First-principles data

compound & symmetry & system & theory & result \\
\hline
cesium tin chloride & I4/mcm & - & DFT-r2SCAN & lowest optical phonon frequency at Γ (imaginary shown as negative) -91.50 cm⁻¹ \\
Zr3PdZn2 & P4/mmm & - & DFT-PBEsol & lowest optical phonon frequency at Γ (imaginary shown as negative) 83.44 cm⁻¹ \\
In2Al2NP3 & Pmm2 & +3% uniaxial strain along [010] & rVV10 & lowest optical phonon frequency at Γ (imaginary shown as negative) 68.67 cm⁻¹ \\
BaAgAuF6 & C2 & shear strain of +6.75% between the [001] and [010] directions & SevenNet-l3i5 (machine-learned potential) & lowest optical phonon frequency at Γ (imaginary shown as negative) 47.24 cm⁻¹ \\
HfSTe & P6$_{3}$mc & - & r2SCAN+rVV10 & lowest optical phonon frequency at Γ (imaginary shown as negative) 18.01 cm⁻¹ \\
FeIr3 & I4/mmm & - & SevenNet-l3i5 (machine-learned potential) & lowest optical phonon frequency at Γ (imaginary shown as negative) 85.58 cm⁻¹ \\
Y$_{2}$NiAg & Amm2 & - & DFT-HSE06 & lowest optical phonon frequency at Γ (imaginary shown as negative) 87.48 cm⁻¹ \\
WMo2STe3Se2 & Cm & -1.5% biaxial strain in the (001) plane & r2SCAN+rVV10 & lowest optical phonon frequency at Γ (imaginary shown as negative) 84.59 cm⁻¹ \\
CaCoSn & P4/nmm & - & DFT-HSE06 & lowest optical phonon frequency at Γ (imaginary shown as negative) 81.67 cm⁻¹ \\
Cs$_{3}$Au$_{2}$Br & Immm & - & DFT-r2SCAN & lowest optical phonon frequency at Γ (imaginary shown as negative) 24.84 cm⁻¹ \\
RbYSeTe & R3m & - & DFT-PBEsol & lowest optical phonon frequency at Γ (imaginary shown as negative) 68.63 cm⁻¹; one-third of the trace of the high-frequency dielectric tensor 6.391; directionally averaged long-wavelength refractive index 2.528; birefringence n$_{∥}$ − n$_{⊥}$ relative to the optic axis -0.418 \\
K$_{3}$Ta$_{2}$SbO$_{9}$ & P-3m1 & - & r2SCAN+D3(BJ)-ATM & lowest optical phonon frequency at Γ (imaginary shown as negative) 160.5 cm⁻¹; one-third of the trace of the high-frequency dielectric tensor 4.398; directionally averaged long-wavelength refractive index 2.097; birefringence n$_{∥}$ − n$_{⊥}$ relative to the optic axis -0.012 \\
cadmium diarsenide & I4$_{1}$22 & uniaxial strain ε = +1.6% along [001] & PET-OMAD-S (machine-learned potential) & lowest optical phonon frequency at Γ (imaginary shown as negative) 47.30 cm⁻¹ \\
B$_{3}$AlP$_{3}$As & Amm2 & under 1.5 GPa & SevenNet-l3i5 (machine-learned potential) & lowest optical phonon frequency at Γ (imaginary shown as negative) 87.96 cm⁻¹ \\
KAg$_{2}$CuO$_{2}$ & I4/mmm & - & SOGGA & lowest optical phonon frequency at Γ (imaginary shown as negative) 36.43 cm⁻¹ \\
MgVI$_{4}$ & R-3m & uniaxial strain ε = +1.2% along [11-20] & r2SCAN+D3(BJ) & lowest optical phonon frequency at Γ (imaginary shown as negative) 17.04 cm⁻¹ \\
Rb$_{2}$LiIrBr$_{6}$ & P-3m1 & (11-20)-plane biaxial strain: +2.4% & DFT-PBEsol & lowest optical phonon frequency at Γ (imaginary shown as negative) 18.17 cm⁻¹; one-third of the trace of the high-frequency dielectric tensor 3.468; directionally averaged long-wavelength refractive index 1.862 \\
LiFeHf$_{2}$O$_{6}$ & R3 & - & DFT-PBEsol & lowest optical phonon frequency at Γ (imaginary shown as negative) 118.1 cm⁻¹ \\
double perovskite Ba$_{2}$ScNbO$_{6}$ & Fm-3m & - & r2SCAN+D3(BJ)-ATM & lowest optical phonon frequency at Γ (imaginary shown as negative) 109.1 cm⁻¹; one-third of the trace of the high-frequency dielectric tensor 4.758; directionally averaged long-wavelength refractive index 2.181; birefringence n$_{∥}$ − n$_{⊥}$ relative to the optic axis 0.000 \\
SrAuZn2Sn & I4mm & - & SevenNet-l3i5 (machine-learned potential) & lowest optical phonon frequency at Γ (imaginary shown as negative) 19.15 cm⁻¹ \\
GdSnAl3 & I4mm & - & DFT-HSE06 & lowest optical phonon frequency at Γ (imaginary shown as negative) 69.51 cm⁻¹ \\
Ba2PtCuSb2 & P-6m2 & - & PET-OMAD-S (machine-learned potential) & lowest optical phonon frequency at Γ (imaginary shown as negative) 38.84 cm⁻¹ \\
RbLiTeBr$_{6}$ & P312 & - & DFT-r2SCAN & lowest optical phonon frequency at Γ (imaginary shown as negative) 30.41 cm⁻¹; one-third of the trace of the high-frequency dielectric tensor 3.416; directionally averaged long-wavelength refractive index 1.848; birefringence n$_{∥}$ − n$_{⊥}$ relative to the optic axis -0.188 \\
Sc$_{3}$CoIn$_{2}$ & P4/mmm & - & MACE-MPA-0 (machine-learned potential) & lowest optical phonon frequency at Γ (imaginary shown as negative) 64.91 cm⁻¹ \\
CaSnWO6 & P312 & - & DFT (LDA) & lowest optical phonon frequency at Γ (imaginary shown as negative) 56.16 cm⁻¹ \\
CrTiCN & R3m & under 7.5 GPa & DFT-HSE06 & lowest optical phonon frequency at Γ (imaginary shown as negative) 222.5 cm⁻¹ \\
Ag$_{2}$InAlTe$_{4}$ & I-4 & - & DFT-PBEsol & lowest optical phonon frequency at Γ (imaginary shown as negative) 30.98 cm⁻¹ \\
MgTiRuIr & F-43m & +2% biaxial strain in the (111) plane & DFT-r2SCAN & lowest optical phonon frequency at Γ (imaginary shown as negative) 152.8 cm⁻¹ \\
Sr4SSe3 & P4/mmm & - & DFT-r2SCAN & lowest optical phonon frequency at Γ (imaginary shown as negative) 52.26 cm⁻¹ \\
calcium hexafluorotitanate & Fm-3m & - & DFT-PBEsol & lowest optical phonon frequency at Γ (imaginary shown as negative) 14.43 cm⁻¹ \\
Ca$_{3}$Al$_{4}$Ga$_{2}$ & P-62m & - & DFT-PBEsol & lowest optical phonon frequency at Γ (imaginary shown as negative) 120.2 cm⁻¹; basal-plane resistivity due to electron-phonon scattering at 300 K 35.80 μΩ·cm; phonon resistivity ρ$_{ph}$ parallel to c at T = 300 K 26.28 μΩ·cm; λ$_{ep}$ 0.290; conduction-electron mean free path at 300 K 8.472 nm \\
C$_{7}$Si & R3m & - & DFT-r2SCAN & lowest optical phonon frequency at Γ (imaginary shown as negative) 263.0 cm⁻¹ \\